Simulation summary

| crystal | symmetry | case | functional | remark | isotropic hf interaction constant a of ⁶⁹Ga [MHz] | b(⁶⁹Ga) (axial hf term, A∥ = a + 2b) [MHz] |
|---|---|---|---|---|---|---|
| wurtzite GaN | P63mc | F on N's site next to In on Ga's site, charge +1, spin 1/2, about Cs symmetry, nucleus: Ga with 4 N at 1.93 to 1.99 Å, 5.23 Å from the atom with the most spin | DD-PBE0 on HSE06 geometries | this charge is never the stable one; the isotropic part lacks core polarization | 25.3 | 1.59 |
| cubic indium sesquioxide | - | substitutional Ga impurity at the In site adjacent to a substitutional N impurity at the O site, charge +2, spin 1/2, on the In site with 6 O at a mean 2.19 Å, about C1 symmetry, nucleus: Ga with 4 O at 1.91 to 2.05 Å and 1 N at 1.92 Å, part of the defect, 1.92 Å from the atom with the most spin | r²SCAN on HSE06 geometries | the isotropic part lacks core polarization; in a test radical the isotropic part was over 25% off the all-electron value | -107 | 3.01 |
| gallium monophosphide (GaP) | - | substitutional N impurity at the P site adjacent to a substitutional Si impurity at the Ga site, charge 0, spin 1/2, about Cs symmetry, nucleus: Ga with 1 N at 2.14 Å and 3 P at 2.39 to 2.40 Å, 3.32 Å from the atom with the most spin, mean of 2 alike | HSE06 | probably depends on the cell's size; the isotropic part lacks core polarization | 515 | 10.4 |
| rutile GeO2 | P42/mnm | Ga on Ge's site next to a vacancy of O, charge 0, spin 1/2, about Cs symmetry, nucleus: Ga with 5 O at 1.86 to 1.95 Å, part of the defect, 2.95 Å from the atom with the most spin | DD-PBE0 on HSE06 geometries | this charge is never the stable one; the isotropic part lacks core polarization | 157 | 9.69 |
| alpha-quartz silicon(IV) oxide | - | substitutional Ga impurity at the Si site adjacent to Cu in an interstitial position, charge -1, spin 1/2, about C1 symmetry, nucleus: Ga with 4 O at 1.77 to 1.85 Å, part of the defect, 2.82 Å from the atom with the most spin | r²SCAN on HSE06 geometries | this charge is never the stable one; the isotropic part lacks core polarization; in a test radical the isotropic part was over 25% off the all-electron value | 13.4 | 0.25 |
| beta-gallia | - | substitutional vanadium impurity at the Ga site, charge +1, spin 1/2, on the Ga site with 6 O at a mean 2.00 Å, about Cs symmetry, nucleus: Ga with 4 O at 1.82 to 1.87 Å, 3.32 Å from the atom with the most spin, mean of 2 alike | r²SCAN on HSE06 geometries | the isotropic part lacks core polarization; in a test radical the isotropic part was over 25% off the all-electron value | 63.0 | 2.40 |
| monoclinic ZrO2 | P21/c | F on O's site next to Ga on Zr's site, charge -1, spin 1/2, on the O site with 3 Zr at a mean 2.09 Å, about C1 symmetry, nucleus: Ga with 3 O at 1.92 to 2.07 Å, part of the defect and with the most spin | r²SCAN on HSE06 geometries | this charge is never the stable one; the isotropic part lacks core polarization; in a test radical the isotropic part was over 25% off the all-electron value | 7312 | 41.7 |
| gallium monoarsenide (GaAs) | - | substitutional Mn impurity at the Ga site, charge -1, spin 5/2, about Td symmetry, nucleus: Ga with 4 As at 2.42 to 2.47 Å, 4.02 Å from the atom with the most spin, mean of 12 alike | PBEsol on HSE06 geometries | the isotropic part lacks core polarization | 17.7 | 0.67 |